Computed values

Y-doped InGaZnO$_4$ (R3m, 6.25% of Zn sites, 7.7×10²⁰ cm⁻³), Ga and Zn on separate crystal planes, periodically arranged neutral dopants, cell fixed to the undoped r2SCAN one, spin-orbit interaction omitted; LAK on r²SCAN geometries (remark: not checked against measurements); change in VBM energy due to doping, with the host atom cores as reference: -0.080 eV; valence-band-edge spectral weight after doping: 87 %; Y character of the VBM: 0.3 %; dopant-induced CB edge shift (host-core reference): 0.013 eV; spectral weight retained by the conduction band edge: 98 %; Y share of the CB edge: 0.8 %